Simulation summary

Calculations on V2Te2O9 (Fdd2) with r²SCAN yield a frequency of the highest polar LO mode of 1009 cm^-1.
Calculations on sodium aluminum hydride (I41/a, No. 88) with r²SCAN yield a frequency of the highest polar LO mode of 1795 cm^-1.
Calculations on O9Re2V (Cmc21, No. 36) with r2SCAN+U+rVV10 and HSE06 yield a frequency of the highest polar LO mode of 1084 cm^-1.
Calculations on AlAs2K2Na (Ibam, No. 72) with r2SCAN and r2SCAN+rVV10 yield a frequency of the highest polar LO mode of 335 cm^-1.
Calculations on BaTaSbO6 (P-31c) with r²SCAN yield a frequency of the highest polar LO mode of 690 cm^-1.
With r²SCAN, we obtain for yttrium orthoaluminate (R-3c, No. 167) a frequency of the highest polar LO mode of 790 cm^-1.
Calculations on NbSe4Tl3 (I-43m, No. 217) with r2SCAN and r2SCAN+rVV10 yield a frequency of the highest polar LO mode of 322 cm^-1.
Calculations on tin(IV) selenide (R-3m, No. 166) with r2SCAN and r2SCAN+rVV10 yield a frequency of the highest polar LO mode of 260 cm^-1.
Calculations on Ca4SnSe5 (C2/m) with r2SCAN and r2SCAN+rVV10 yield a frequency of the highest polar LO mode of 256 cm^-1.
With r2SCAN and r2SCAN+rVV10, we obtain for Ag2CdS2Se2Sn (Fmm2, No. 42) a frequency of the highest polar LO mode of 337 cm^-1.
With r2SCAN+U and HSE06, we obtain for Ca5Co2O12Sc2 (C2, No. 5) a frequency of the highest polar LO mode of 690 cm^-1.
With r²SCAN, we obtain for K2O6Si2Zn (C2221, No. 20) a frequency of the highest polar LO mode of 1079 cm^-1.
With r2SCAN and HSE06, we obtain for AgCa5O6 (C2/m, No. 12) a frequency of the highest polar LO mode of 538 cm^-1.
With r2SCAN+U and HSE06, we obtain for As4Ba2Fe2O11 (I4/mcm, No. 140) a frequency of the highest polar LO mode of 896 cm^-1.
Calculations on BaGd2S4 (Pnma, No. 62) with r2SCAN+rVV10 and HSE06 yield a frequency of the highest polar LO mode of 332 cm^-1.
Calculations on Ba2GeSb4S10 (P42/mbc) with r2SCAN and r2SCAN+rVV10 yield a frequency of the highest polar LO mode of 401 cm^-1.
Calculations on Ba3O9Sn2Zr (P-3m1, No. 164) with r²SCAN yield a frequency of the highest polar LO mode of 739 cm^-1.
Calculations on HfO5Te (C2/c, No. 15) with r²SCAN yield a frequency of the highest polar LO mode of 972 cm^-1.
With r²SCAN, we obtain for Ca2SiB2O7 (P-421m) a frequency of the highest polar LO mode of 1343 cm^-1.
Calculations on IO2 (P21/c) with r2SCAN and r2SCAN+rVV10 yield a frequency of the highest polar LO mode of 828 cm^-1.
With r2SCAN and r2SCAN+rVV10, we obtain for Hg3ZrSe2Cl6 (P21/c) a frequency of the highest polar LO mode of 333 cm^-1.
With r²SCAN, we obtain for GeNa2O4Zn (Pc, No. 7) a frequency of the highest polar LO mode of 796 cm^-1.
Calculations on As2BaGeO8 (C2/m, No. 12) with r²SCAN yield a frequency of the highest polar LO mode of 965 cm^-1.
Calculations on SrTeSe2 (Pmn21) with r2SCAN and r2SCAN+rVV10 yield a frequency of the highest polar LO mode of 210 cm^-1.